First-principles data

At the r2SCAN+D3(BJ) level, C<sub>13</sub>H<sub>10</sub>N<sub>4</sub>O<sub>5</sub> in C2, #5 (ε<sub>biax</sub> = +3% in the (010) plane) (remark: doubtful) shows a directionally averaged hole effective mass (harmonic mean) of 5.167 m0.

At the r2SCAN meta-GGA level, Cu4ZnCdSi2S4Se4 in P1 (-0.5% uniaxial strain along [010]) shows a directionally averaged hole effective mass (harmonic mean) of 0.487 m0, a strain-induced change in total energy of 0.163 meV per atom and a uniaxial stress (tension positive) of -0.429 GPa.

At the MGGAC level, Au<sub>2</sub>InGaS<sub>4</sub> in P222<sub>1</sub>, #17 shows a directionally averaged hole effective mass (harmonic mean) of 0.285 m0.

According to DFT (PBEsol), B<sub>2</sub>Al<sub>3</sub>N<sub>4</sub>P in I-4m2, #119 (remark: doubtful) has a directionally averaged hole effective mass (harmonic mean) of 0.446 m0.

At the vdW-DF-C09 level, CsYHgSe<sub>3</sub> in Cmcm, #63 (+0.75% uniaxial deformation along [010]) shows a directionally averaged hole effective mass (harmonic mean) of 0.439 m0.

At the r2SCAN meta-GGA level, Rb4CsH5 in R-3m (remark: doubtful) shows a directionally averaged hole effective mass (harmonic mean) of 0.915 m0.

According to DFT (PBEsol), ZrMoWO8 in Cm (+0.75% uniaxial strain along [010]) (remark: doubtful) has a directionally averaged hole effective mass (harmonic mean) of 1.951 m0.

According to r2SCAN meta-GGA, Cs<sub>2</sub>AuH<sub>5</sub> in I4mm, #107 (-3% (001) biaxial strain, out-of-plane dimension fixed) has a directionally averaged hole effective mass (harmonic mean) of 1.295 m0, a strain-induced change in total energy of 3.578 meV per atom and an average of the two in-plane principal stresses (tension taken as positive) of -0.875 GPa.

According to r2SCAN+D3(BJ), C6H12Cl2HgN4S3 in P-1 (remark: doubtful) has a directionally averaged hole effective mass (harmonic mean) of 4.730 m0.

At the DFT (PBEsol) level, In2Al5P7 in R3m shows a directionally averaged hole effective mass (harmonic mean) of 0.352 m0.

According to rSCAN, KHBr<sub>2</sub> in I4/mcm, #140 (under +4.5% shear between [001] and [100]) has a directionally averaged hole effective mass (harmonic mean) of 1.054 m0, a strain-induced change in total energy of 0.995 meV per atom and a shear stress of 0.257 GPa.

At the r2SCAN meta-GGA level, PbPtO₄ in I4₁md (remark: doubtful) shows a directionally averaged hole effective mass (harmonic mean) of 2.429 m0.

According to DFT (PBEsol), Mg<sub>3</sub>HgZn<sub>4</sub>Se<sub>8</sub> in P3m1, #156 has a directionally averaged hole effective mass (harmonic mean) of 0.302 m0.

According to r2SCAN meta-GGA, AgAlSiS<sub>4</sub> in I-4, #82 has a directionally averaged hole effective mass (harmonic mean) of 1.498 m0.

According to r2SCAN meta-GGA, NaHCl2 in Pnnm has a directionally averaged hole effective mass (harmonic mean) of 1.414 m0.

At the DFT (PBEsol) level, Cs<sub>3</sub>Rb<sub>2</sub>AuBiSb in R3m, #160 shows a directionally averaged hole effective mass (harmonic mean) of 0.859 m0.

According to rVV10, C<sub>14</sub>H<sub>12</sub>F<sub>4</sub>At<sub>2</sub>N<sub>2</sub> in P2<sub>1</sub>/c, #14 (remark: doubtful: two programs disagree under rVV10) has a directionally averaged hole effective mass (harmonic mean) of 3.583 m0.

According to DFT-LDA, CH<sub>6</sub>BF<sub>4</sub>N<sub>3</sub> in R3m, #160 (remark: doubtful) has a directionally averaged hole effective mass (harmonic mean) of 4.044 m0.

According to DFT (PBEsol), TiSiO4 in I41/a (remark: doubtful) has a directionally averaged hole effective mass (harmonic mean) of 1.382 m0.

At the r2SCAN+D3(BJ) level, Sn<sub>3</sub>Pt<sub>2</sub>S<sub>10</sub> in P-3m1, #164 shows a directionally averaged hole effective mass (harmonic mean) of 1.081 m0.

At the DFT (PBEsol) level, strontium orthovanadate (Sr<sub>3</sub>V<sub>2</sub>O<sub>8</sub>) in R-3m, #166 (remark: doubtful) shows a directionally averaged hole effective mass (harmonic mean) of 2.026 m0.

According to r2SCAN meta-GGA, Mg2GeSiO6 in Cc has a directionally averaged hole effective mass (harmonic mean) of 2.364 m0.

At the DFT (PBEsol) level, zinc telluride (ZnTe) in P6<sub>4</sub>22, #181 (ε<sub>biax</sub> = -3.6% in the (11-20) plane) shows a directionally averaged hole effective mass (harmonic mean) of 0.081 m0, a strain-induced change in total energy of 22.46 meV per atom and an average of the two in-plane principal stresses (tension taken as positive) of -3.987 GPa. In experiments on unstrained ZnTe (zincblende, F-43m), the hole mass is 0.6 m_e.

At the BLYP level, Pb5S2SeTe2 in I4mm (+1.6% biaxial strain in the (110) plane) shows a directionally averaged hole effective mass (harmonic mean) of 0.350 m0.

According to DFT (PBEsol), Cu<sub>3</sub>AsSe<sub>3</sub> in R3c, #161 (remark: doubtful: the gap is so narrow that the bands may be inverted) has a directionally averaged hole effective mass (harmonic mean) of 1.103 m0.

According to DFT (PBEsol), Ga<sub>4</sub>Al<sub>2</sub>P<sub>3</sub>As<sub>3</sub> in Pm, #6 has a directionally averaged hole effective mass (harmonic mean) of 0.180 m0.

At the DFT (PBEsol) level, CaIn<sub>2</sub>SiO<sub>6</sub> in Cc, #9 (ε<sub>biax</sub> = -1.2% in the (001) plane) (remark: doubtful) shows a directionally averaged hole effective mass (harmonic mean) of 2.087 m0.

At the DFT-LDA level, C<sub>16</sub>H<sub>12</sub>Se<sub>2</sub> in P2<sub>1</sub>/c, #14 (remark: doubtful) shows a directionally averaged hole effective mass (harmonic mean) of 5.224 m0.

According to mBEEF, KScS<sub>2</sub> in C2, #5 (in the unit cell of KAlS<sub>2</sub>) has a directionally averaged hole effective mass (harmonic mean) of 2.090 m0.

At the DFT-LDA level, WOBr<sub>2</sub>I<sub>2</sub> in P-1, #2 (P-1 ordering, 71% unlike pairs) (remark: doubtful: the gap is so narrow that the bands may be inverted) shows a directionally averaged hole effective mass (harmonic mean) of 0.673 m0.

According to r2SCAN meta-GGA, C<sub>28</sub>H<sub>14</sub>O<sub>6</sub> in P2<sub>1</sub>/c, #14 has a directionally averaged hole effective mass (harmonic mean) of 2.820 m0.

According to WC, Li<sub>9</sub>NO<sub>3</sub> in Pm-3m, #221 has a directionally averaged hole effective mass (harmonic mean) of 1.468 m0.